Calculated properties

formula & symmetry & case & theory & remark & result \\
\hline
Ba$_{3}$GeO & Pm-3m & - & mTASK & doubtful: the gap is so narrow that the bands may be inverted & conduction-band effective mass 0.08 m0 \\
YHfNO2 & I212121 & at 20 GPa & DFT-LDA & - & theoretical direct band gap 2.897 eV \\
C$_{3}$Si$_{7}$ & Cm & - & r²SCAN & - & ΔE$_{f}$ 0.1 eV/atom \\
K$_{3}$TeO$_{3}$F$_{3}$ & R3 & - & GGA-PBEsol & - & theoretical direct band gap 2.697 eV \\
Sc$_{2}$Ti$_{6}$N & Fm-3m & +3% uniaxial strain along [001] & GGA-PBEsol & - & density of states N(E) averaged over approximately E$_{F}$ ± 0.2 eV 1.344 states/eV per atom; ΔE vs. the undeformed cell 3.083 meV atom⁻¹; stress along the uniaxial loading direction (positive for tension) 1.838 GPa \\
Nb$_{6}$FeBi$_{2}$ & P-62m & - & PET-OMat-S (machine-learned potential) & - & cell volume per atom 20 A^3/atom \\
TaRu$_{2}$Co & Pmm2 & - & r2SCAN+rVV10 & - & ΔE$_{f}$ -0.1 eV/atom \\
MgRuO$_{4}$ & I4$_{1}$/amd & - & r²SCAN & - & theoretical direct band gap 0.655 eV \\
Fe$_{3}$Ir$_{4}$ & I4/mmm & - & MACE-MPA-0 (machine-learned potential) & - & cell volume per atom 13 A^3/atom \\
CsPbInBr$_{5}$Cl & P1 & at 1.5 GPa & GGA-PBEsol & doubtful & cell volume per atom 30 A^3/atom \\
Li2CdPbO4 & Imma & Imma order with 46% unlike pairs & GGA-PBEsol & - & cell volume per atom 12 A^3/atom \\
AlBN$_{2}$ & Aem2 & - & r2SCAN+rVV10 & - & conduction-band effective mass 0.52 m0 \\